{"compound": "amorphous hydrogenated silicon nitride (SiN:H) with 20 atomic percent hydrogen (simulation cell Si44N62H26)", "system": "reaction Si-H + H2O → Si-OH + H2 of one molecule with one Si-H bond, at one 1.48 Å bond picked as typical, with the attacked Si bonded to H at 1.48, N at 1.73, N at 1.74 and N at 1.81 Å, and the leaving H to 1 Si, in the product", "method": "r2SCAN+rVV10", "remark": "the glass is a bond-switching model", "interatomic distance from the attacked Si center to the O of the reacting molecule [Å]": 1.66}